[ωB97X-D3(BJ)] gaseous GeBr2⁺, doublet, cation of: dibromogermylene: energy of zero-point vibrations = 0.048 eV
[r2SCAN+rVV10] isolated Na adatom on free-standing 1H-phase monolayer MoS2 with one S vacancy in the top surface, strained biaxially by +4% (tensile), relaxed adsorption configuration, approached from below: net Bader charge of Na = 0.91 e, Hirshfeld spin moment of Na = 0.00 Bohr magnetons, total magnetisation = 1 Bohr magnetons, shortest Na-S distance = 2.75 Å, shortest Na-Mo distance = 3.43 Å
[LAK + Boltzmann transport with a constant mean free path] YPtSi (Pnma, #62), r2SCAN-optimized geometry with lattice parameters b < a < c (remark: the same calculation in r2SCAN missed its lab check; so anisotropic that a polycrystal's value can lie far from the mean): Hall carrier density at 295 K from the absolute value of the average Hall coefficient = 3.00 ×10²² cm⁻³, carrier Hall mobility normalised to a mean free path of 1 nm at 295 K = 1.25 cm²/(V s)
[rev-vdW-DF2 with spin-orbit coupling] a bilayer of α-In2Se3 (fourfold side up) on α-In2Se3 (fourfold side down) in AbBcA BaCcB stacking, under a vertical pressure of 1 GPa, sites lettered from the bottom, anions in capitals (remark: not checked against measurements; a layer's own planes slip at some shifts, so it may keep its form only by symmetry): mean on-site electrostatic potential of the top layer with respect to that of the bottom layer = 42.7 mV
[r2SCAN] β-Si3N4, arsenic atom occupying a silicon lattice site, spin state with total moment 0 μB for defect charge -1 and 1 μB for defect charge -2 (remark: it has rearranged away from the named sites; one charge is never the lowest (negative U); the carrier changes its orbital on the way; from an extrapolated curve; such barriers missed their lab check, and real ones can be far lower): classical barrier to electron trapping by the defect in charge state -1, from configuration-coordinate curves = 0.12 eV
[rev-vdW-DF2] reaction Ru(cymene)* + O* → Ru(cyclo[C(C(CH3)2)CHCHC(CH3)CHCH])* + OH* on Ru(0001), cymene: p-cymene (remark: this method missed its lab check; the barrier may be too low, as DFT didn't follow the whole path): activation barrier from reactants adsorbed at infinite separation = 1.42 eV
[r2SCAN on r2SCAN+rVV10 geometries] isolated slab with 6 metal-atom layers built from bulk P42/nmc ZrO2 in the (110) orientation, Miller indices referred to a 3.6 × 3.6 × 5.2 Å cell, 2 NH3 adsorbed per 26 Å² surface cell on each side (remark: not checked against measurements; it may have no barrier to the lower form; sensitive to the arrangement of H; only metastable): unsigned vacuum potential jump ΔV_vac between opposite faces = 0.01 eV
[ωB97M-V//ωB97X-D3(BJ)] gaseous PO(OMe), name: methoxooxophosphorus: E(cation, optimized) − E(cation, neutral geometry) = -0.28 eV
[harmonic transition-state theory on RPBE//rev-vdW-DF2] the reaction CHNH* → HCN* + H* on Si-terminated HfSi(210) (axes b < c < a): log₁₀ of the forward rate constant kf (s⁻¹) at 200 °C = 0.5, log₁₀ of the forward rate constant kf (s⁻¹) at 300 °C = 2.8, log₁₀ of the forward rate constant kf (s⁻¹) at 400 °C = 4.5, log₁₀(k_−1/s⁻¹), reverse step, per site with θ = 1 for each reacting adsorbate, T = 300 °C = 4.5
[HSE06 on r2SCAN geometries] amorphous multicomponent oxide with In, Ga and Zn cations in a mole ratio of 5:1:3, In atom (bonded to 5 O; 2.96 Å from the defect) at an O vacancy (charge 0; the missing O was bonded to 1 Ga and 2 Zn; nearest metals Ga at 1.6 Å, Zn at 1.7 Å, Zn at 1.8 Å, In at 3.0 Å and Ga at 3.4 Å) (remark: such values missed their lab check, which had only other elements; a learned potential made the glass): ¹¹⁵In NQCC (C_Q) = 319 MHz
[PBEsol] wurtzite Al0.67Sc0.33N containing 16.7 at.% gallium relative to total cations, single-domain (0001) epitaxial film, +1% biaxial strain, alloy modeled by one Al24Sc16Ga8N48 SQS (remark: the same calculation in r2SCAN+rVV10 missed its lab check): effective piezoelectric coefficient d33,f of a clamped film along the film normal = 16.45 pm/V
[rev-vdW-DF2//r2SCAN+rVV10] Si0.5Ge0.5(100)-(2×1), one Cl per dimer atom, with 4.9 Cl per nm² then replaced by F, reaction Cl(surface) + 1/2 F2(g) → F(surface) + 1/2 Cl2(g), lateral cell area of 1.23 nm² (remark: r2SCAN+rVV10 missed its lab check on metals; a rebuilt layer, which a real surface needn't reach; one random arrangement of the alloy): average reaction energy from zero to this coverage = -1.98 eV
[HISS] self-trapped holes (a peroxide at charge +2) in amorphous In-Zn oxide (In:Zn = 2:1), on atoms within a few Å of an O site at the top of the valence band, originally bonded to Zn at 1.90 Å, Zn at 2.06 Å, In at 2.19 Å, In at 2.34 Å (remark: a learned potential made the glass; not checked against measurements, and a related check on crystals missed; one site in one model): Ec − ε(+2/0) = 1.47 eV, ε(+2/0) − Ev = 1.36 eV
[ωB97M(2)//PBE0-D3(BJ)] gas-phase reaction Fe(C6H6)(C4H6) → Fe(C6H6) + butadiene, C4H6: butadiene (remark: not checked against measurements; the functionals disagree widely; far from the other functionals): bond dissociation enthalpy, ΔH_298 = 407.0 kJ/mol
[rev-vdW-DF2] Ti(cyclo[CCHCHCHCHCH])(C6H6) adsorbed on Si-terminated TiSi(210) (axes b < c < a): net atoms-in-molecules (AIM) charge of the adsorbate = -0.71 e, ΔΦ_ads at an area of 1.95 nm² per adsorbate = -0.64 eV, ω_max of the adsorbate (harmonic) = 3124 cm-1
[PBE0-D3(BJ)//ωB97X-D3(BJ)] gas-phase ion-pair formation e⁻ + Ru(NMe2) → Ru⁺ + NMe2⁻ + e⁻ (remark: not checked against measurements; an atom's spin-orbit lowering may be too small): thermochemical reaction threshold ΔE(0 K) = 9.10 eV